r²SCAN predicts that BeCu2SiTe4 in I-42m has a ΔHf of -0.19 eV per atom.
GGA-PBEsol predicts that CaTiNb2O8 in I-4m2 has an electron effective mass of 1.08 m₀.
PET-OMat-S (machine-learned potential) gives Sr2GeTe4 in P21/m a ΔHf of -0.94 eV per atom.
r²SCAN gives NaMoIn2F6 in P4/mmm (P4/mmm order with 33% unlike pairs) a magnetization M of 0.30 μ_B/atom.
WC predicts that B2PAs in R3m (+2.4% biaxial strain in the (10-10) plane) has a reciprocal of the direction-averaged inverse hole effective mass of 0.256 m₀.
PET-OMAD-S (machine-learned potential) predicts that RuRh8 in I4/mmm (remark: without LO-TO splitting) has a maximum zone-center phonon frequency (no LO-TO splitting) of 238 cm-1.
TM gives Pb4CdTe5 in I4/mmm (remark: doubtful: it includes the strain energy of another functional's geometry) a ΔHf of -0.35 eV per atom.
r²SCAN+D3(BJ) predicts that Pt3NiS8 in R-3m (+1.6% biaxial strain in the (10-10) plane) has an E_strained − E_unstrained of 3.079 meV per atom and an average in-plane stress (σxx + σyy)/2 (tensile > 0) of 1.687 GPa.
GGA-PBEsol gives Pb2Se3 in C2/c a ΔHf of -0.35 eV per atom.
SCAN+rVV10 predicts that C10HgMn2O10 in P-1 has a theoretical electronic band gap of 3.15 eV.
PET-OMat-S (machine-learned potential) predicts that barium boride (BaB6) in Pm-3m has a ΔHf of -0.40 eV per atom. Experiment gives it a formation enthalpy of -79.6 kcal/mol (298 K).
LAK predicts that 2H-tungsten(IV) telluride (at 3 GPa) (remark: doubtful) has a reciprocal of the direction-averaged inverse hole effective mass of 0.420 m₀.
r²SCAN predicts that Pb4Cd2Te5Se in C2/m (-2% biaxial strain in the (001) plane) has an E_strained − E_unstrained of 5.247 meV per atom and an average in-plane stress (σxx + σyy)/2 (tensile > 0) of -1.346 GPa.
GGA-PBEsol predicts that TiMoWO9 in P4mm has an electronic density of states near the Fermi level (within about 0.4 eV) of 0.426 states/eV per atom, a spin polarisation near the Fermi level of -42.56 % and a maximum site-projected spin moment of 0.590 Bohr magnetons.
rev-vdW-DF2 gives YInS3 in Cmc21 a median of the optical transition energies of 5.157 eV.
PET-MAD-S 1.6 (machine-learned potential) predicts that Ag2CdSiSTe3 in P1 (P1 order with 50% unlike pairs) has a vt (polycrystal) of 1.567 km/s and a Debye temperature ΘD from the average sound velocity of 170.9 K.
MACE-MPA-0 (machine-learned potential) gives Nb2AlN in P63/mmc (+1.2% biaxial strain in the (10-10) plane) a V/N of 14.3 Å^3/atom.
WC gives PbTi2ZrO6 in Fm-3m (at 8 GPa) (remark: doubtful) a magnetization M of 0.12 μ_B/atom.
EV93 predicts that carborundum (SiC) in P3m1 (-1% uniaxial strain along [1-100]) has a theoretical electronic band gap of 1.79 eV. In the lab, unstrained SiC (4H, P63mc) shows a band gap of 3.23 eV (300 K).
SCAN predicts that WNb in Cmmm (remark: doubtful: it includes the strain energy of another functional's geometry) has an energy per atom referenced to the Cmme structure of -12.62 meV per atom.
PET-MAD-S 1.6+D3(BJ) (machine-learned potential) gives CI5NS2 in P-1 (remark: doubtful: it relaxed to a cell whose proportions differ from the given one's by over 8%) a Voigt–Reuss–Hill shear modulus of 3.59 GPa, a polycrystalline Young's modulus (Hill) of 9.37 GPa and a Hill-averaged Poisson ratio of 0.307.
BLYP predicts that BaSrCo4O8 in P-3 (-1.5% uniaxial strain along [0001]) has a maximum site-projected spin moment of 2.141 Bohr magnetons.
GGA-PBEsol predicts that Ni2MnSb in Fm-3m (on the lattice of Ni2MnGa) has an electronic density of states near the Fermi level (within about 0.2 eV) of 0.457 states/eV per atom, an avg. Fermi velocity vF of 5.307 10⁵ m/s, a spin polarisation near the Fermi level of -4.51 % and a maximum site-projected spin moment of 3.127 Bohr magnetons.
r²SCAN predicts that IrCo2CuGa4 in R-3m (remark: doubtful: a missing or small moment may come from starting with too little spin, or none) has a ΔHf of -0.17 eV per atom.